Computed values

formula; case; functional; remark; binding-energy shift ΔE_B of the C 1s level relative to C with 2 H, C and Al as neighbors in gaseous Et3Al [eV]
amorphous SiO₂ with 4.1 Si-CH₃ groups/nm²; "C atom (bonded to 2 H, C and Al; one of 3 alike) of intact adsorbed AlEt3, coverage 0.69 per nm²"; HSE06 ΔSCF on r²SCAN+rVV10 geometries; "not checked against measurements; one small patch, and a learned potential made the glass; at best metastable, as a reacted form is lower"; -1.74